Computed values

We ran r²SCAN on ReWCr<sub>10</sub> (No. 12) (remark: doubtful) and found that its average volume per atom is 13.0 Å³/atom.

We ran r²SCAN+SOC on W<sub>2</sub>HfSi<sub>2</sub>C<sub>5</sub> (No. 156) and found that its average volume per atom is 12.4 Å³/atom.